MACE-MPA-0 (machine-learned potential) gives Ga8 N3 P5 (I4/mmm, tetragonal) (remark: doubtful: the cell and its end members may not have kept one structure) a ΔH_mix relative to GaN (Fm-3m) and GaP (Fm-3m) of 228.8 meV per atom.